DFT-r2SCAN gives substitutional Zn on an Hf site near the amorphous HfO<sub>2</sub>/amorphous InGa<sub>3</sub>Zn<sub>2</sub>O<sub>8</sub> interface (d = 0.9 Å from interface 2 into a-HfO<sub>2</sub>, local coordination 6 × O) (remark: one site in one model; one charge is only metastable; the glass itself may hold the carrier; includes a wider rearrangement of the stack; involves a charge at which the stack's own anions bond to each other; not converged with the cell's size; the same calculation in HSE06 missed its lab check) an ε(+2/0) − E<sub>VBM</sub>, a-InGa<sub>3</sub>Zn<sub>2</sub>O<sub>8</sub> of -0.27 eV and an ε(+1/0) − E<sub>VBM</sub>, a-InGa<sub>3</sub>Zn<sub>2</sub>O<sub>8</sub> of -0.62 eV.